First-principles data

Compound & Symmetry & System & Theory & Remark & Result \\
\hline
Mg4Pd9AuP4 & Cm & close pair & optB88-vdW & - & density of states within about 0.4 eV of the Fermi level 0.262 states/eV per atom \\
ordered Nb$_{2}$In$_{0.5}$Ga$_{0.5}$B & P$\bar{6}$m2, #187 & V$_{B}^{0}$ defect, 32-atom cell, chemical potentials of the pure elements & PET-OMat-S (machine-learned potential) & - & formation energy 2.76 eV \\
SnVS$_{2}$Se$_{2}$ & P2/m, #10 & sheet, 2-layer-thick film & rev-vdW-DF2 & doubtful: the cells may differ in a second way, such as a distortion that only some of them made, so their differences needn't come from the stated change & density of states within about 0.2 eV of the Fermi level 0.525 states/eV per atom; spin polarisation near the Fermi level 45.66 %; largest spin moment on one atom 0.813 μB \\
WSrO$_{4}$ & C2/c, #15 & Fe$_{W}$ defect, 1 of 4 replaced & r2SCAN+rVV10 & - & calculated widest gap near the Fermi level 1.797 eV; calculated gap between filled and empty levels 1.797 eV \\
zinc-blende BeTe & - & Fe$_{Be}$ defect, 1 of 16 replaced & r2SCAN+rVV10 & doubtful: the run may have ended in a false, metastable or unconverged electronic or spin state & substitution energy 1.63 eV \\
Zn$_{3}$Rh$_{4}$Sb & I4/mmm, #139 & - & r²SCAN & - & density of states within about 0.2 eV of the Fermi level 0.199 states/eV per atom \\
ordered Zr$_{0.5}$Ti$_{0.5}$SeS & P2/m, #10 & - & LDA & - & density of states within about 0.4 eV of the Fermi level 0.245 states/eV per atom \\
MgIn2O4 & Imma & Ag substituting for Mg, 1 in 4 & r²SCAN & - & substitution energy 6.48 eV \\
Pt2Ga2Al & P-3m1 & Sn substituting for Ga, 1 in 18 & PET-OMat-S (machine-learned potential) & - & substitution energy 0.59 eV \\
Ni$_{2}$MgCa$_{2}$ & P4/mbm, #127 & - & r²SCAN & - & lattice constant a 7.111 Å; lattice constant c 4.185 Å \\
PtBa$_{6}$S$_{5}$ & C2/m, #12 & Cl$_{S}$ defect (site 3 of 3), 1 of 15 replaced & HSE & - & calculated widest gap near the Fermi level 3.105 eV; net spin moment of the cell 1 μB; largest spin moment on one atom 0.029 μB \\
Sr$_{2}$GeAs$_{2}$ & P2$_{1}$/c, #14 & - & HSE & - & calculated band gap 0.96 eV \\